{"compound": "RhInF₆", "space_group": "No. 148", "system": "manganese dopant on a rhodium site, 1 out of 4", "method": "HSE06", "calculated gap between filled and empty levels [eV]": 2.726, "largest spin moment on one atom [μB]": 3.742}
{"compound": "Ag4Cu", "space_group": "C2/m", "system": "(100) surface, 9.4 Å film", "method": "BEEF-vdW", "remark": "doubtful: the k-mesh, or the interpolation on it, may be too coarse", "work function [eV]": 4.3}